Simulation summary

[DFT-PBEsol] rutile TiO2, (101) film clamped to the lattice of MoO2, space group P1, the ideal rutile cell's axes (remark: not checked against measurements): unit cell parameter a = 4.646 Å, lattice parameter b = 4.846 Å, lattice parameter c = 2.913 Å, formula unit volume Vfu = 32.76 Å3, max. cell-angle deviation from 90° = 2.3 degrees
[DFT-r2SCAN] a-InGaZnO4 at a low density of 5.24 g/cm³, O atom (bonded to 2 Ga and 2 Zn; 3.83 Å from the defect) at an O vacancy holding one H (charge +1; as H on metal; the missing O was bonded to 2 In and 2 Zn; nearest metals In at 2.0 Å, Zn at 2.2 Å, In at 2.2 Å, Zn at 2.3 Å and Ga at 3.4 Å) (remark: not checked against measurements; a learned potential made the glass; without the cell's charged background, about 0.2 eV higher per unit of positive charge; with the core hole its sign may differ): O 1s XPS binding energy shift (initial-state approximation) referenced to the mean of all O sites in the defect-free film = 0.82 eV, initial-state O 1s core-level shift (CLS) from the same atom's binding energy in the pristine structure = 0.12 eV
[rev-vdW-DF2] free-standing 2H-MoSe2 monolayer with Mo replacing one Se atom and a neighbouring Se atom missing from the same plane (remark: such values missed their lab check): (+/0) CTL above the VBM = 0.14 eV, (+/0) CTL below the CBM = 1.35 eV, (+1/0) charge transition level relative to the vacuum level = -5.39 eV, (0/−) CTL above the VBM = 1.24 eV, (0/−) CTL below the CBM = 0.25 eV, (0/-1) charge transition level relative to the vacuum level = -4.29 eV
[optB88-vdW//rev-vdW-DF2] OH on Ti5Si3(0001) with mixed Si/Ti termination, surface cell area 1.44 nm² (remark: not checked against measurements; the surface itself rearranges; its magnetic state may differ from rev-vdW-DF2's): integral formation energy per adsorbate at 8.3 nm⁻², H2O(g)/H2(g) references = -1.42 eV, integral formation energy per adsorbate at 12.5 nm⁻², H2O(g)/H2(g) references = -1.20 eV
[ωB97M-V/C-PCM//B3LYP-D4] aqueous cleavage of the Si-C bond of Si(OH)3-C≡CH (a cluster model of a low-k film, as made or after a plasma) by F⁻, 3 additional explicit H₂O, etchant at 1 mol L⁻¹, associative reaction path (remark: this method missed its lab check; B3LYP-D4 and ωB97M-V disagree, so the saddle may be misplaced): ΔG‡ at 25 °C (maximum rise in G from the reactants or any prior minimum) = 45.0 kJ mol⁻¹, per-bond log10 TST rate (rate in s⁻¹) for 1 M etchant at T = 25 °C = 4.9
[r2SCAN+rVV10//rev-vdW-DF2] reaction Ir(EtCp)(cod)* → Ir(cyclo[CCH2CH2CHCHCH2CH2CH])(EtCp)* + H* on Ir(111) precovered with 5.0 O per nm², 1.61 nm² cell, cod: 1,5-cyclooctadiene (remark: the same calculation in rev-vdW-DF2 missed its lab check on clean surfaces' barriers; the barrier may be too high, as the path starts above the reactants' lowest state): reaction barrier measured from the adsorbed reactant = 0.83 eV, ΔΔE_TS (covered − clean, each vs. gas phase) = 0.23 eV
[r2SCAN-D4//ωB97X-D3(BJ)] electron-attachment-induced cleavage of vapor-phase InH(OH)2 into neutral In(OH)2 and the atomic hydrogen anion (remark: not checked against measurements): thermochemical onset at 0 K = 2.06 eV
[DFT-r2SCAN] SnO2 (P42/mnm) with Ce on 2.08% of the Sn sites (5.7×10²⁰ cm⁻³), periodic array of neutral dopants, at the undoped r2SCAN lattice, no spin-orbit coupling (remark: not checked against measurements): VBM shift upon doping, with host-core alignment = -0.005 eV, spectral weight retained by the valence band edge = 99 %, proportion of the VBM wavefunction residing on Ce = 0.0 %, EC(doped) − EC(undoped) with the host cores aligned = 0.124 eV, band-unfolding weight of the CBM state = 94 %, Ce contribution to the conduction band minimum = 0.2 %